{"compound": "CuLa", "space_group": "Pm-3m", "method": "r2SCAN", "formation energy [eV/atom]": -0.11}
{"compound": "Bi2SnTe4", "space_group": "R-3m", "method": "r2SCAN+rVV10", "formation energy [eV/atom]": -0.28, "measured": "formation enthalpy = -170.5 kJ/mol (298 K, EMF)"}
{"compound": "SrUO4", "space_group": "R-3m", "method": "PBE", "formation energy [eV/atom]": -3.19, "measured": "formation enthalpy = -1989.6 kJ/mol (α, 298.15 K, solution calorimetry)"}
{"compound": "Bi3HgMg2Rb3", "space_group": "Pmmn", "method": "r2SCAN+rVV10", "formation energy [eV/atom]": -0.51}
{"compound": "NbOS", "space_group": "P4/nmm", "method": "r2SCAN+rVV10", "formation energy [eV/atom]": -1.78}
{"compound": "CdMgCa2S4", "space_group": "R-3m", "method": "r2SCAN+rVV10", "formation energy [eV/atom]": -1.83}
{"compound": "α-cristobalite GeO2", "space_group": "P41212", "method": "HSE06", "formation energy [eV/atom]": -1.68, "measured": "GeO2 (phase not stated): formation enthalpy = -580 kJ/mol (298 K)"}
{"compound": "Pr2Fe3Co6Si9", "space_group": "I4/mmm", "method": "PBEsol", "formation energy [eV/atom]": -0.71}
{"compound": "Ti3Co2ZnN3", "space_group": "P4/mmm", "method": "r2SCAN", "formation energy [eV/atom]": -1.24}
{"compound": "Mn2Pb5O9", "space_group": "Cm", "method": "r2SCAN+U", "formation energy [eV/atom]": -1.40}
{"compound": "SnNaCsSe2", "space_group": "Pnma", "method": "r2SCAN+rVV10", "formation energy [eV/atom]": -1.05}
{"compound": "Mg5Ni2O8H2", "space_group": "I4/mmm", "method": "r2SCAN+U+rVV10", "formation energy [eV/atom]": -2.21}
{"compound": "spinel Ni2LiO4", "method": "r2SCANh", "formation energy [eV/atom]": -1.33}
{"compound": "AlZn2CuSe4", "space_group": "I-42m", "method": "r2SCAN", "formation energy [eV/atom]": -0.80}
{"compound": "α-UO3", "space_group": "P-3m1", "method": "HSE06", "formation energy [eV/atom]": -3.09, "measured": "UO3 (phase not stated): formation enthalpy = -3.164 eV/atom (298 K)"}
{"compound": "TiRhLiO4", "space_group": "Imma", "method": "r2SCAN", "formation energy [eV/atom]": -2.28}
{"compound": "TiMnO4", "space_group": "Pmn2_1", "method": "r2SCAN+U", "formation energy [eV/atom]": -2.56}
{"compound": "CaBaGe", "space_group": "Pnma", "method": "r2SCAN", "formation energy [eV/atom]": -0.72}
{"compound": "Sb2S3", "space_group": "P2_1/m", "method": "r2SCAN+rVV10", "formation energy [eV/atom]": -0.29, "measured": "Sb2S3 (amorphous): formation enthalpy = -147.3 kJ/mol (298 K, orange)"}
{"compound": "La8Sb3I8", "space_group": "P-3m1", "method": "r2SCAN", "formation energy [eV/atom]": -1.55}
{"compound": "GaRu2Mg", "space_group": "Fm-3m", "method": "PBE", "formation energy [eV/atom]": -0.05}
{"compound": "CsNa3N12", "space_group": "C2/m", "method": "r2SCAN", "formation energy [eV/atom]": -0.10}
{"compound": "MgMnSi2O6", "space_group": "C2/c", "method": "r2SCAN+U", "formation energy [eV/atom]": -2.94}
{"compound": "Ni2Cr7Sb8", "space_group": "P1", "method": "r2SCAN", "formation energy [eV/atom]": -0.08}
{"compound": "GaFeRbAs2", "space_group": "I-4m2", "method": "r2SCAN", "formation energy [eV/atom]": -0.36}
{"compound": "Pd3K2F12", "space_group": "P-1", "method": "r2SCAN", "formation energy [eV/atom]": -1.85}
{"compound": "MgBr2", "space_group": "Fd-3m", "system": "non-spin-polarized", "method": "r2SCAN+rVV10", "formation energy [eV/atom]": -1.71, "measured": "MgBr2 (hexagonal, P-3m1): formation enthalpy = -524.3 kJ/mol (298 K)"}
{"compound": "RuMn2RbO6", "space_group": "C2/m", "method": "r2SCAN", "formation energy [eV/atom]": -1.80}
{"compound": "CsSr2ReO6", "space_group": "Pc", "method": "r2SCAN", "formation energy [eV/atom]": -2.43}
{"compound": "ZrCe2O6", "space_group": "P2_1/m", "method": "r2SCAN", "formation energy [eV/atom]": -3.68}
{"compound": "Ba2FeSbO6", "space_group": "Fm-3m", "method": "r2SCAN", "formation energy [eV/atom]": -2.36}
{"compound": "Ni9Sn", "space_group": "P4/mmm", "method": "r2SCAN", "formation energy [eV/atom]": -0.02}